DFT (PBE) run on HoCoCd2Ga3 [P-4m2], -3% biaxial strain in the (001) plane finished: lattice parameter a = 4.233 Å, length of lattice vector c = 7.404 Å, density ρ = 8.236 g cm⁻³, mean NN distance = 2.668 Å, distance from cadmium to the closest atom in its first coordination shell = 2.594 Å, maximum first-shell Cd–neighbour separation r_max = 3.054 Å
DFT (PBE) run on Pb₃Mg [P6̄m2] finished: lattice parameter a = 3.526 Å, length of lattice vector c = 11.04 Å, density ρ = 9.025 g cm⁻³, mean NN distance = 3.317 Å
DFT (r2SCAN) run on PtIrGe₂ [Pmn2₁], under biaxial strain of -1.6% in the (001) plane finished: lattice parameter a = 3.623 Å, b-axis lattice constant = 5.463 Å, length of lattice vector c = 6.340 Å, density ρ = 14.10 g cm⁻³, mean NN distance = 2.466 Å, distance from iridium to the closest atom in its first coordination shell = 2.480 Å
DFT (PBEsol) run on TiMoC [P3m1], +1% uniaxial strain along [0001] finished: lattice parameter a = 2.982 Å, length of lattice vector c = 4.824 Å, density ρ = 6.967 g cm⁻³, mean NN distance = 2.103 Å, distance from titanium to the closest atom in its first coordination shell = 2.099 Å, maximum first-shell Ti–neighbour separation r_max = 2.099 Å
DFT (PBEsol) run on NbTaO₅ [Pmn2₁], under biaxial strain of -0.75% in the (010) plane finished: lattice parameter a = 3.805 Å, b-axis lattice constant = 3.918 Å, length of lattice vector c = 12.86 Å, density ρ = 6.130 g cm⁻³, mean NN distance = 1.873 Å, distance from niobium to the closest atom in its first coordination shell = 1.794 Å
PBE+D3(BJ) run on Bi₂MnSe₂Te₂ [R3m], under biaxial strain of +1% in the (0001) plane finished: lattice parameter a = 4.204 Å, length of lattice vector c = 38.56 Å, density ρ = 7.480 g cm⁻³, mean NN distance = 2.877 Å, distance from bismuth to the closest atom in its first coordination shell = 2.876 Å, maximum first-shell Bi–neighbour separation r_max = 3.224 Å
DFT (PBEsol) run on Ni₅CoFeMn [Pmm2], under biaxial strain of +1% in the (001) plane finished: lattice parameter a = 3.513 Å, b-axis lattice constant = 3.566 Å, length of lattice vector c = 6.886 Å, density ρ = 8.917 g cm⁻³, mean NN distance = 2.447 Å, distance from manganese to the closest atom in its first coordination shell = 2.479 Å
DFT (PBE) run on MgCl₂ [P4₂/mnm], under biaxial strain of +1% in the (001) plane finished: lattice parameter a = 6.074 Å, length of lattice vector c = 3.704 Å, density ρ = 2.314 g cm⁻³, mean NN distance = 2.495 Å, distance from chlorine to the closest atom in its first coordination shell = 2.495 Å, maximum first-shell Cl–neighbour separation r_max = 2.624 Å [experiment: unstrained MgCl2 (hexagonal, R-3m): density 2320 kg/m³, or 2.32 g/cm³ (298 K)]